First-principles data

HSE06 gives a neutral In interstitial in In1 Mo3 S3 (space group No. 176) (28-atom supercell) (remark: doubtful) a net spin moment of the cell of 0.000 μB and a largest spin moment on one atom of 0.098 μB.

LDA+U predicts that neutral Np on the Na site (site 2 of 3) in Na5 Np1 O6 (space group No. 12) (36-atom supercell) has a net spin moment of the cell of 6 μB and a largest spin moment on one atom of 2.414 μB.

SCAN+rVV10 gives a neutral missing Cs atom in Au1 Br4 Cl2 Cs2 Cu1 (space group No. 139) (30-atom supercell) (remark: doubtful: the moment doesn't fit the electron count, so bands are partly filled on this k-mesh) a net spin moment of the cell of 0.778 μB and a largest spin moment on one atom of 0.328 μB.

r2SCAN predicts that an Ag-for-Sr substitution in O4 Sr1 W1 (space group No. 15) (substituted fraction x = 1/4) has a net spin moment of the cell of 1 μB and a largest spin moment on one atom of 0.436 μB.

r2SCAN predicts that a neutral missing Zn atom in La1 P1 S1 Zn1 (space group No. 166) (32-atom supercell) (remark: doubtful: the moment doesn't fit the electron count, so bands are partly filled on this k-mesh) has a net spin moment of the cell of 1.485 μB and a largest spin moment on one atom of 0.157 μB.

r2SCAN gives a Be-for-Sn substitution in Sr2PbO4-type Cd₂SnO₄ (substituted fraction x = 1/4) a net spin moment of the cell of 0.000 μB and a largest spin moment on one atom of 0.471 μB.

LDA predicts that a neutral Sb vacancy (site 2 of 3) in In4Ga2As3Sb3 (space group P3m1) (36-atom cell) (remark: doubtful) has a net spin moment of the cell of 0.076 μB and a largest spin moment on one atom of 0.004 μB.

PBEsol gives a Pt-for-Ge substitution in Ge1 Mg2 O4 (space group No. 227) (substituted fraction x = 1/8) a net spin moment of the cell of 2 μB and a largest spin moment on one atom of 0.860 μB.

N12 predicts that neutral Mo on the Te site (site 1 of 3) in Mo4 S5 Te3 (space group No. 6) (24-atom supercell) has a net spin moment of the cell of 1.995 μB and a largest spin moment on one atom of 1.410 μB.

r2SCAN+rVV10 predicts that a N-for-O substitution in a sheet of Ni1 O2 (substituted fraction x = 1/24) has a net spin moment of the cell of 1 μB and a largest spin moment on one atom of 0.561 μB.

PBEsol predicts that Cr substituting for Cd in Ag2CdSiS4 (space group Pmn21) (1 in 4) has a net spin moment of the cell of 4 μB and a largest spin moment on one atom of 3.255 μB.

PBEsol predicts that Fe substituting for Pt in Tl2PtCl6 (space group Fm-3m) (1 in 4) has a net spin moment of the cell of 2 μB and a largest spin moment on one atom of 1.694 μB.

PBEsol predicts that a Sb-for-Mo substitution in wolframite-type MgMoO₄ (substituted fraction x = 1/4) has a net spin moment of the cell of 1 μB and a largest spin moment on one atom of 0.216 μB.

TASK gives a Cd-for-Li substitution in α-LiMgN (space group No. 216) (substituted fraction x = 1/16) (remark: doubtful: the moment doesn't fit the electron count, so bands are partly filled on this k-mesh) a net spin moment of the cell of 0.704 μB and a largest spin moment on one atom of 0.067 μB.

PBEsol predicts that a Mn-for-Li substitution in Li2 O1 (space group No. 225) (substituted fraction x = 1/32) (remark: doubtful) has a net spin moment of the cell of 4 μB.

PBEsol predicts that a neutral Ag interstitial in Ag1 Bi1 Cu2 F8 (space group No. 97) (24-atom supercell) has a net spin moment of the cell of 3 μB and a largest spin moment on one atom of 0.553 μB.